Simulation summary

[rev-vdW-DF2] amorphous SiO₂ surface model (OH coverage = 4.1 nm⁻²), band of the torsion of OH bonded to Si (the lower in wavenumber of 2 such; one mode per cell) at the reacting site after the step O-H* + SiMe3(OEt) → O-SiMe2(OEt)* + CH4, A_cell = 1.5 nm² (remark: such values missed their lab check in r2SCAN+rVV10; one small patch, and a learned potential made the glass; the product may have lower forms): wave number (harmonic) = 747 cm^-1